Computed values

We ran vdW-DF2 on CF₂ adsorbed on the bare (0001) facet of Ru (coverage 0.99 per nm², intact) and found that its shortest adsorbate–surface C–Ru distance is 2.11 Å.

When an O atom (bonded to 1 In, 1 Ga and 2 Zn at 1.89 to 2.35 Å) in amorphous InGaZnO₄ quenched at 270 K/ps (defect-free, quenched sample 2) is calculated with HSE06 on r2SCAN geometries (remark: such values missed their lab check; a learned potential made the glass), the ¹⁷O quadrupole coupling constant (C_Q) is 3.73 MHz.

We ran LC-ωPBE-D3(BJ)/SMD//B3LYP-D4 with no outer waters on the aqueous conversion of [Cu(C2H3O2)2(H2O)3] (square pyramidal, doublet, ligand bound by 2 carboxyl O) to [Cu(C2H3O2)2(H2O)2] (square pyramidal, doublet, ligand bound by 3 carboxyl O) (balanced by liquid water; ligand, in any protonation state: acetate) (remark: not checked against measurements) and found that its ΔG° at 25 °C is -5.0 kJ/mol.

When an In atom (bonded to 5 O; 3.21 Å from the defect) at an O vacancy (charge +2; the missing O was bonded to 2 In and 1 Ga; nearest metals In at 2.1 Å, Ga at 2.5 Å, In at 2.6 Å, In at 3.2 Å and In at 3.3 Å) in amorphous In-Ga oxide (In:Ga = 1:1) is calculated with r2SCAN (remark: not checked against measurements; a learned potential made the glass; includes a lasting rearrangement of the glass; without the cell's charged background, about 0.2 eV higher per unit of positive charge; with the core hole its sign may differ), the In 1s BE shift (initial state only) vs. mean In BE of the defect-free film is 0.08 eV and the In 1s BE shift (initial state only, same atom, defective minus pristine) is 0.14 eV.

When one CH4 molecule in non-crystalline SiO₂ of normal mass density from a bond-switching simulation (at one cell's bottleneck, in a ring of 7 Si and 7 O atoms, centred 2.29 Å from the nearest atom of the undisturbed glass, closest contact H to O 2.18 Å, at the transition state) is calculated with r2SCAN+rVV10 (remark: the glass is a bond-switching model), the harmonic wavenumber ν̃ of the 7th highest guest mode in a rigid glass matrix is 1350 1/cm, the harmonic wavenumber ν̃ of the 8th highest guest mode in a rigid glass matrix is 1340 1/cm, the harmonic wavenumber ν̃ of the 9th highest guest mode in a rigid glass matrix is 1320 1/cm, the harmonic wavenumber ν̃ of the 10th highest guest mode in a rigid glass matrix is 500 1/cm, the harmonic wavenumber ν̃ of the 11th highest guest mode in a rigid glass matrix is 390 1/cm and the harmonic wavenumber ν̃ of the 12th highest guest mode in a rigid glass matrix is 360 1/cm.

When a pair of neutral K and Cr atoms in vacuum (lowest electronic state found, classical scattering by the repulsive part of the potential, by centre-of-mass energy) is calculated with scalar-relativistic PBE0 (remark: not checked against measurements), the elastic momentum-transfer cross section Qm at 100 eV is 3.28 Å², the elastic momentum-transfer cross section Qm at 300 eV is 1.87 Å², the elastic momentum-transfer cross section Qm at 1000 eV is 0.958 Å² and the elastic momentum-transfer cross section Qm at 3000 eV is 0.447 Å².

We ran harmonic transition-state theory on r2SCAN+rVV10//rev-vdW-DF2 on decomposition of adsorbed SiH₃SiHSiH₃ to adsorbed SiH₃SiH and adsorbed SiH₃ on Ni/Si-terminated NiSi(111) (remark: the same calculation in rev-vdW-DF2 missed its lab check on barriers; an earlier saddle may be higher) and found that its 200 °C forward rate constant, log10(k/s⁻¹) is 7.4, its 300 °C forward rate constant, log10(k/s⁻¹) is 8.3, its 400 °C forward rate constant, log10(k/s⁻¹) is 9.0 and its lg(k_rev/s⁻¹) at 300 °C, site-normalised, unit coverages is 2.7.

We ran rev-vdW-DF2//r2SCAN+rVV10 on the reaction Ga(CH3)3(g) → Ga(CH3)2* + CH3* (dissociative adsorption; Ga(CH3)2 goes to the N atom and CH3 to the Al atom) at two bonded surface atoms (bare Al and bare N) on clean (11-20) surface of AlN (1.07 nm² cell) (remark: not checked against measurements) and found that its adsorption energy of the reactant before it reacts (negative values mean binding) is -1.98 eV and its energy of reaction from isolated reactants to product, at the best site identified is -1.67 eV.